Computed values

MgMnTeO₆ [#149], at 6 GPa | DD-r2SCANH (remark: not the ground state) | calculated Eg: 4.32 eV